DFT results

Task: estimate the r2SCAN result for La on Ca's site in CaF2 (Fm-3m).
Answer: E(+/0) - E_VBM 7.37 eV

Task: estimate the HSE06 result for the Li_Cd defect in ordered Hg₀.₂₅Cd₀.₇₅S (#215).
Answer: E(+/-) - E_VBM 0.50 eV and E_CBM - E(+/-) 1.16 eV